Simulation summary

When an In atom (bonded to 6 O; 4.00 Å from the defect) at interstitial H (charge +1; as a hydroxyl; nearest metals Ga at 2.3 Å, Ga at 2.5 Å, In at 2.8 Å, Ga at 2.8 Å and In at 3.3 Å) in indium gallium oxide (amorphous, 1 In per 5 Ga) is calculated with DFT-r2SCAN (remark: not checked against measurements; a learned potential made the glass; includes a lasting rearrangement of the glass; without the cell's charged background, about 0.2 eV higher per unit of positive charge; with the core hole its sign may differ), the initial-state In 1s binding-energy shift (relative to its element's mean in the defect-free film) is -0.06 eV and the initial-state In 1s binding-energy shift (relative to the same atom without the defect) is -0.14 eV.

When an In atom (bonded to 6 O; to 5 O without the defect; 2.84 Å from the defect) at interstitial H (charge -1; as a hydroxyl; nearest metals Ga at 2.3 Å, In at 2.5 Å, In at 2.5 Å, In at 2.8 Å and Ga at 3.1 Å) in indium gallium oxide (amorphous, 1 In per 2 Ga) is calculated with DFT-r2SCAN (remark: not checked against measurements; a learned potential made the glass; metals trap two of the electrons, and in HSE06 such forms are almost never as stable as charge +1; includes a lasting rearrangement of the glass; without the cell's charged background, about 0.2 eV higher per unit of positive charge; with the core hole its sign may differ), the initial-state In 1s binding-energy shift (relative to its element's mean in the defect-free film) is -0.09 eV and the initial-state In 1s binding-energy shift (relative to the same atom without the defect) is -0.31 eV.

When an In atom (bonded to 5 O; 3.37 Å from the defect) at interstitial H (charge +1; as a hydroxyl; nearest metals In at 2.6 Å, In at 2.6 Å, In at 2.6 Å, In at 2.8 Å and In at 3.2 Å) in amorphous In-Ga oxide (In:Ga = 3:1) is calculated with DFT-r2SCAN (remark: not checked against measurements; a learned potential made the glass; includes a lasting rearrangement of the glass; without the cell's charged background, about 0.2 eV higher per unit of positive charge; with the core hole its sign may differ), the initial-state In 1s binding-energy shift (relative to its element's mean in the defect-free film) is 0.10 eV and the initial-state In 1s binding-energy shift (relative to the same atom without the defect) is 0.05 eV.

When an In atom (bonded to 5 O; 3.03 Å from the defect) at an O vacancy (charge 0; the missing O was bonded to 1 In and 2 Zn; nearest metals Zn at 1.6 Å, Zn at 1.6 Å, In at 2.1 Å, Zn at 2.8 Å and In at 3.0 Å) in amorphous oxide with a metal composition of In:Ga:Zn = 1:1:2 is calculated with DFT-r2SCAN (remark: not checked against measurements; a learned potential made the glass; with the core hole its sign may differ), the initial-state In 1s binding-energy shift (relative to its element's mean in the defect-free film) is -0.07 eV and the initial-state In 1s binding-energy shift (relative to the same atom without the defect) is 0.02 eV.

We ran DFT-r2SCAN on an In atom (bonded to 5 O; 2.95 Å from the defect) at interstitial H (charge +1; as a hydroxyl; nearest metals Ga at 2.2 Å, Ga at 2.5 Å, In at 2.7 Å, In at 2.8 Å and Ga at 2.8 Å) in indium gallium oxide (amorphous, 2 In per 1 Ga) (remark: not checked against measurements; a learned potential made the glass; without the cell's charged background, about 0.2 eV higher per unit of positive charge; with the core hole its sign may differ) and found that its initial-state In 1s binding-energy shift (relative to its element's mean in the defect-free film) is -0.05 eV and its initial-state In 1s binding-energy shift (relative to the same atom without the defect) is 0.03 eV.

We ran DFT-r2SCAN on an In atom (with a share of the trapped electrons; neighbours O at 2.25, 2.26, 2.29 and 2.61 Å; nearest metal Ga at 2.73 Å; 2.8 Å from the defect) at interstitial H (charge -1; as a hydroxyl; nearest metals Ga at 2.5 Å, Ga at 2.5 Å, Ga at 2.8 Å, In at 2.8 Å and In at 3.0 Å) in amorphous In-Ga-Zn oxide (In:Ga:Zn = 1:2:1) (remark: not checked against measurements; a learned potential made the glass; it may ionize in a larger cell; metals trap two of the electrons, and in HSE06 such forms are almost never as stable as charge +1; includes a lasting rearrangement of the glass; without the cell's charged background, about 0.2 eV higher per unit of positive charge; with the core hole its sign may differ) and found that its initial-state In 1s binding-energy shift (relative to its element's mean in the defect-free film) is 0.25 eV and its initial-state In 1s binding-energy shift (relative to the same atom without the defect) is -0.21 eV.

We ran DFT-r2SCAN on an In atom (bonded to 5 O; to 6 O without the defect; 2.55 Å from the defect) at an O vacancy (charge 0; the missing O was bonded to 3 In; nearest metals In at 1.8 Å, In at 2.0 Å, In at 2.6 Å, In at 3.5 Å and In at 3.8 Å) in non-crystalline In$_{2}$O$_{3}$ (remark: not checked against measurements; a learned potential made the glass; the structure isn't a minimum in HSE06; with the core hole its sign may differ) and found that its initial-state In 1s binding-energy shift (relative to its element's mean in the defect-free film) is 0.25 eV and its initial-state In 1s binding-energy shift (relative to the same atom without the defect) is 0.65 eV.

When an In atom (bonded to 6 O; 2.13 Å from the defect) at an O vacancy with one H 4.2 Å away (charge -1; as H on metal; the missing O was bonded to 4 Zn; the metals nearest to the vacant site are Zn at 1.5 Å, Zn at 1.7 Å, In at 2.1 Å, Zn at 2.7 Å and Zn at 3.3 Å) in amorphous In-Ga-Zn oxide (In:Ga:Zn = 1:1:4) is calculated with DFT-r2SCAN (remark: not checked against measurements; a learned potential made the glass; it may ionize in a larger cell; metals trap two of the electrons, and in HSE06 such forms are almost never as stable as charge +1; without the cell's charged background, about 0.2 eV higher per unit of positive charge; with the core hole its sign may differ), the initial-state In 1s binding-energy shift (relative to its element's mean in the defect-free film) is 0.16 eV and the initial-state In 1s binding-energy shift (relative to the same atom without the defect) is -0.11 eV.

When an In atom (bonded to 5 O and 1 H; to 6 O without the defect; 2.22 Å from the defect) at an O vacancy holding two H (charge 0; as two H on metals; the missing O was bonded to 3 In and 1 Zn; nearest metals In at 2.0 Å, Zn at 2.1 Å, In at 2.2 Å, In at 2.3 Å and Zn at 3.6 Å) in amorphous In-Ga-Zn oxide (In:Ga:Zn = 2:1:2) is calculated with DFT-r2SCAN (remark: not checked against measurements; a learned potential made the glass; with the core hole its sign may differ), the initial-state In 1s binding-energy shift (relative to its element's mean in the defect-free film) is -0.02 eV and the initial-state In 1s binding-energy shift (relative to the same atom without the defect) is 0.29 eV.

We ran DFT-r2SCAN on an In atom (bonded to 6 O; 3.70 Å from the defect) at an O vacancy (charge +2; the missing O was bonded to 1 In, 2 Ga and 1 Zn; nearest metals Zn at 2.4 Å, Ga at 2.5 Å, In at 2.8 Å, Ga at 2.9 Å and Ga at 3.5 Å) in amorphous oxide with a metal composition of In:Ga:Zn = 3:2:1 (remark: not checked against measurements; a learned potential made the glass; without the cell's charged background, about 0.2 eV higher per unit of positive charge; with the core hole its sign may differ) and found that its initial-state In 1s binding-energy shift (relative to its element's mean in the defect-free film) is 0.69 eV and its initial-state In 1s binding-energy shift (relative to the same atom without the defect) is 0.18 eV.

When an In atom (bonded to 5 O; 3.37 Å from the defect) at an O vacancy with one H 2.4 Å away (charge -1; as H on metal; the missing O was bonded to 1 In and 2 Zn; the metals nearest to the vacant site are Zn at 1.5 Å, Zn at 1.6 Å, In at 2.4 Å, Zn at 2.8 Å and Zn at 2.9 Å) in amorphous oxide with a metal composition of In:Ga:Zn = 5:1:6 is calculated with DFT-r2SCAN (remark: not checked against measurements; a learned potential made the glass; it may ionize in a larger cell; metals trap two of the electrons, and in HSE06 such forms are almost never as stable as charge +1; without the cell's charged background, about 0.2 eV higher per unit of positive charge; with the core hole its sign may differ), the initial-state In 1s binding-energy shift (relative to its element's mean in the defect-free film) is 0.62 eV and the initial-state In 1s binding-energy shift (relative to the same atom without the defect) is 0.00 eV.

We ran DFT-r2SCAN on an In atom (bonded to 4 O; 2.99 Å from the defect) at interstitial H (charge -1; as H on metal; nearest metals Ga at 1.6 Å, Ga at 2.0 Å, Ga at 2.9 Å, In at 3.0 Å and Zn at 3.3 Å) in amorphous oxide with a metal composition of In:Ga:Zn = 1:3:6 (remark: not checked against measurements; a learned potential made the glass; usually not the lowest form at this charge; without the cell's charged background, about 0.2 eV higher per unit of positive charge; with the core hole its sign may differ) and found that its initial-state In 1s binding-energy shift (relative to its element's mean in the defect-free film) is 0.40 eV and its initial-state In 1s binding-energy shift (relative to the same atom without the defect) is 0.11 eV.

When an In atom (with a share of the trapped electrons; neighbours O at 2.31, 2.39, 2.41 and 2.45 Å; nearest metal Ga at 3.32 Å; 2.78 Å from the defect) at interstitial H (charge -1; as a hydroxyl; nearest metals Zn at 2.4 Å, Ga at 2.6 Å, In at 2.7 Å, In at 2.8 Å and Ga at 3.0 Å) in amorphous In-Ga-Zn oxide (In:Ga:Zn = 2:3:1) is calculated with DFT-r2SCAN (remark: not checked against measurements; a learned potential made the glass; it may ionize in a larger cell; metals trap two of the electrons, and in HSE06 such forms are almost never as stable as charge +1; without the cell's charged background, about 0.2 eV higher per unit of positive charge; with the core hole its sign may differ), the initial-state In 1s binding-energy shift (relative to its element's mean in the defect-free film) is 0.07 eV and the initial-state In 1s binding-energy shift (relative to the same atom without the defect) is -0.32 eV.

When an In atom (bonded to 4 O and 1 H; to 5 O without the defect; 1.93 Å from the defect) at an O vacancy holding one H (charge -1; as H on metal; the missing O was bonded to 3 In; nearest metals In at 1.7 Å, In at 1.7 Å, In at 2.2 Å, Zn at 3.1 Å and Zn at 3.3 Å) in low-density a-InGaZnO$_{4}$ model with ρ = 4.75 g·cm⁻³ is calculated with DFT-r2SCAN (remark: not checked against measurements; a learned potential made the glass; it may ionize in a larger cell; metals trap two of the electrons, and in HSE06 such forms are almost never as stable as charge +1; without the cell's charged background, about 0.2 eV higher per unit of positive charge; with the core hole its sign may differ), the initial-state In 1s binding-energy shift (relative to its element's mean in the defect-free film) is -0.22 eV and the initial-state In 1s binding-energy shift (relative to the same atom without the defect) is 0.34 eV.

When an In atom (neighbours O at 2.13, 2.15, 2.18 and 2.31 Å; H at 1.78 Å; nearest metal Ga at 3.18 Å; 1.78 Å from the defect) at an O vacancy holding one H (charge -1; as H on metal; the missing O was bonded to 2 In and 2 Ga; nearest metals Ga at 2.3 Å, In at 2.3 Å, Ga at 2.5 Å, In at 2.7 Å and Ga at 2.8 Å) in indium gallium oxide (amorphous, 1 In per 1 Ga) is calculated with DFT-r2SCAN (remark: not checked against measurements; a learned potential made the glass; it may ionize in a larger cell; metals trap two of the electrons, and in HSE06 such forms are almost never as stable as charge +1; without the cell's charged background, about 0.2 eV higher per unit of positive charge; with the core hole its sign may differ), the initial-state In 1s binding-energy shift (relative to its element's mean in the defect-free film) is 0.12 eV and the initial-state In 1s binding-energy shift (relative to the same atom without the defect) is -0.24 eV.

We ran DFT-r2SCAN on an In atom (bonded to 6 O; to 5 O without the defect; 2.82 Å from the defect) at interstitial H (charge -1; as a hydroxyl; nearest metals Ga at 2.4 Å, Zn at 2.4 Å, Ga at 2.5 Å, Ga at 2.5 Å and In at 2.8 Å) in amorphous oxide with a metal composition of In:Ga:Zn = 1:4:1 (remark: not checked against measurements; a learned potential made the glass; metals trap two of the electrons, and in HSE06 such forms are almost never as stable as charge +1; without the cell's charged background, about 0.2 eV higher per unit of positive charge; with the core hole its sign may differ) and found that its initial-state In 1s binding-energy shift (relative to its element's mean in the defect-free film) is -0.59 eV and its initial-state In 1s binding-energy shift (relative to the same atom without the defect) is -0.15 eV.